crystal, symmetry, method, lightness (L*), a* (CIELAB colour), CIELAB b*, chroma (C*ab)
Y3Pd2Zn, P4/mmm, r2SCAN meta-GGA, 77, 3, 21, 21
Mn2NiIr, I-4m2, r2SCAN meta-GGA, 83, 2, 1, 2
Y4RuAg, "F-43m, cubic", r2SCAN meta-GGA, 81, -3, -2, 3
Zn2Ga8Al, "C2/m, monoclinic", r2SCAN meta-GGA, 90, -1, -2, 3
GaTaSe2, "P-6m2, hexagonal", r2SCAN meta-GGA, 68, 1, 3, 4
MgZrAu, "P63/mmc, hexagonal", r2SCAN meta-GGA, 77, 4, 0.00, 4
ZrFePt2, "P4/mmm, tetragonal", r2SCAN meta-GGA, 80, 1, -1, 1
Ba21Al40, "P31m, trigonal", r2SCAN meta-GGA, 79, -1, -1, 1
Sc3AsS2, P-3m1, r2SCAN meta-GGA, 57, -8, -3, 8
Ca2MgPt2Sn3, Cm, r2SCAN meta-GGA, 76, 2, -1, 2
HfTe, "P-6m2, hexagonal", r2SCAN meta-GGA, 72, 2, -2, 2
WCoP, Pnma, r2SCAN meta-GGA, 78, -1, 5, 5